Computed values

When Hf at the Zr position (Hf_Zr) in CrV3Zr2 (#166) (site fraction 1/8) is calculated with PET-MAD-S 1.6 (machine-learned potential), the substitutional energy is -0.06 eV.

We ran vdW-DF2 on Sn substituting for Ge in Cr3Ge (Pm-3n) (1 in 8) (remark: doubtful: it includes the strain energy of another functional's geometry) and found that its substitutional energy is 1.67 eV.

We ran HSE06 on Ga at the Hg position (Ga_Hg) (site 6 of 7) in Hg7Se3Te4 (#8) (site fraction 1/21) and found that its substitutional energy is -0.25 eV.

We ran SevenNet-l3i5 (machine-learned potential) on Si at the Ge position (Si_Ge) in Cu2GeS3 (#36) (site fraction 1/6) and found that its substitutional energy is -0.72 eV.

We ran r2SCAN on Li at the Hf position (Li_Hf) in AlB2-type HfB2 (site fraction 1/8) and found that its substitutional energy is 3.13 eV.

We ran BEEF-vdW on Au substituting for Ga (site 1 of 2) in monoclinic Ga2S3 (Cc) (1 in 24) (remark: doubtful: it includes the strain energy of another functional's geometry) and found that its substitutional energy is 3.31 eV.

We ran LDA on a substitutional Mg impurity (Mg_Ge) (site 1 of 2) in Ge-III (site fraction 1/48) (remark: doubtful: it includes the strain energy of another functional's geometry) and found that its substitutional energy is 1.19 eV.

We ran r²SCAN+D3(BJ)+SOC on Ir at the Rh position (Ir_Rh) in InRh3Mg3 (#166) (site fraction 1/12) (remark: doubtful: it includes the strain energy of another functional's geometry) and found that its substitutional energy is 0.44 eV.

We ran HSE06 on Ir at the Ca position (Ir_Ca) in monoclinic CaGe2O5 (site fraction 1/4) and found that its substitutional energy is 8.58 eV.

When Rh at the Co position (Rh_Co) in PdCoP (#129) (site fraction 1/8) is calculated with AM05 (remark: doubtful: it includes the strain energy of another functional's geometry), the substitutional energy is 0.27 eV.

We ran r2SCAN on Pd at the Mo position (Pd_Mo) in tetragonal MoBaO4 (site fraction 1/4) and found that its substitutional energy is 11.48 eV.

We ran PBEsol on In substituting for Al (site 2 of 2) in D022 TaAl3 (I4/mmm) (1 in 27) and found that its substitutional energy is 0.97 eV.

When Mg at the Cu position (Mg_Cu) in CuPt7 (#225) (site fraction 1/4) is calculated with MS1 (remark: doubtful: it includes the strain energy of another functional's geometry), the substitutional energy is -2.24 eV.

We ran HSE06 on Ag at the Ti position (Ag_Ti) in CuTiZr (#129) (site fraction 1/8) and found that its substitutional energy is 1.58 eV.

When Re at the Mo position (Re_Mo) (8-fold site) in Mo5Ge3C (#193) (site fraction 1/20) is calculated with PBEsol, the substitutional energy is 0.71 eV.

When Cl substituting for S in Cu2ZnSiS2Te2 (Fmm2) (1 in 8) is calculated with r²SCAN+D4, the substitutional energy is 0.77 eV.

We ran r2SCAN on K substituting for La (12-fold site) in La2Sn5 (P2/m) (1 in 8) (remark: doubtful) and found that its substitutional energy is 2.34 eV.

We ran r2SCAN on Y at the Sn position (Y_Sn) in α-PbO2-type SnO2 (site fraction 1/8) and found that its substitutional energy is -2.51 eV.

We ran PBEsol on La substituting for Sr in SrCa2Ga2 (I4/mmm) (1 in 5) and found that its substitutional energy is 0.00 eV.

We ran r2SCAN on Sn substituting for P (site 2 of 6) in GaB2P3 (Cm) (1 in 12) and found that its substitutional energy is 2.46 eV.

We ran r2SCAN on Si substituting for Tl (site 2 of 2) in CoTl2GeO6 (R3) (1 in 8) and found that its substitutional energy is -4.08 eV.

We ran r²SCAN+D3(BJ) on N at the C position (N_C) in Si4CGe3 (#121) (site fraction 1/8) (remark: doubtful: it includes the strain energy of another functional's geometry) and found that its substitutional energy is -0.07 eV.

We ran r²SCAN+rVV10+SOC on Rh at the Si position (Rh_Si) (next to 6 Co and 3 Ti) in CoTiSi (#157) (site fraction 1/9) and found that its substitutional energy is 2.03 eV.

We ran HSE06 on Y at the vanadium position (Y_V) in CV2 (#164) (site fraction 1/18) and found that its substitutional energy is 3.54 eV.

When Au at the Ta position (Au_Ta) in ferroelectric TaLiO3 (#161) (site fraction 1/14) is calculated with r²SCAN+D3(BJ)-ATM, the substitutional energy is 12.28 eV.

We ran PET-OMAD-S (machine-learned potential) on W at the Ti position (W_Ti) (14-fold site) in Mn4NbTi3 (#47) (site fraction 1/12) and found that its substitutional energy is -0.12 eV.

We ran HSE06+D3(BJ) on P at the Se position (P_Se) (site 7 of 8) in TiZr2HfSe8 (#156) (site fraction 1/32) (remark: doubtful: it includes the strain energy of another functional's geometry) and found that its substitutional energy is 2.30 eV.

We ran SevenNet-0 (machine-learned potential) on O at the S position (O_S) (site 1 of 3) in InTi3S6 (#164) (site fraction 1/24) (remark: doubtful: it includes the strain energy of another functional's geometry) and found that its substitutional energy is -2.29 eV.

When Y at the Mg position (Y_Mg) in AlB2-type MgB2 (site fraction 1/8) is calculated with LDA+SOC, the substitutional energy is -1.34 eV.

When Zr at the Ca position (Zr_Ca) in NiMgCaGe2 (#119) (site fraction 1/5) is calculated with TM (remark: doubtful: it includes the strain energy of another functional's geometry), the substitutional energy is -0.09 eV.

When Al at the Ti position (Al_Ti) in TiZrSeTe3 (#6) (site fraction 1/4) is calculated with rVV10, the substitutional energy is 1.49 eV.

When Au at the Sb position (Au_Sb) in chalcostibite CuSbS2 (site fraction 1/8) is calculated with optB88-vdW (remark: doubtful: it includes the strain energy of another functional's geometry), the substitutional energy is 1.02 eV.